Calculated properties

Hf-site Ta in ordered Hf0.5Zr0.5O2 [Pc] (polar orthorhombic phase, Hf and Zr in alternate (001) planes, charge -2, spin 1/2, about C1 symmetry, nucleus: Ta with 6 O at 2.06 to 2.36 Å, part of the defect and with the most spin) was studied in HSE06 (remark: transition-metal guests' couplings missed their lab check; this charge is never the stable one; much of the isotropic part may be the PAW potential's error; the PAW potential made test molecules' isotropic parts too large; the orbital term is left out, and may be large; the isotropic part lacks core polarization; in a test radical the isotropic part was over 25% off the all-electron value), where its isotropic ¹⁸¹Ta hyperfine coupling a equals -201 MHz.
Within DD-PBE0 on HSE06 geometries, the Ta–Zr complex (Ta_{Hf}–Zr_{Hf}) in ferroelectric orthorhombic HfO2 (charge -1, spin 1, about C1 symmetry, nucleus: Ta with 7 O at 2.12 to 2.30 Å, part of the defect and with the most spin) (remark: transition-metal guests' couplings missed their lab check; much of the isotropic part may be the PAW potential's error; the PAW potential made test molecules' isotropic parts too large; the electron may be partly the host's own; the orbital term is left out, and may be large; the isotropic part lacks core polarization) is found to have an isotropic ¹⁸¹Ta hyperfine coupling a of -505 MHz.
Within HSE06, interstitial Ta in alpha-Al2O3 [R-3c] (charge +2, spin 1/2, about Ci symmetry, nucleus: Ta with 6 O at 2.08 to 2.11 Å and 2 Al at 2.33 Å, part of the defect and with the most spin) (remark: transition-metal guests' couplings missed their lab check; this charge is never the stable one; much of the isotropic part may be the PAW potential's error; the PAW potential made test molecules' isotropic parts too large; the orbital term is left out, and may be large; the isotropic part lacks core polarization; in a test radical the isotropic part was over 25% off the all-electron value) is found to have an isotropic ¹⁸¹Ta hyperfine coupling a of -524 MHz.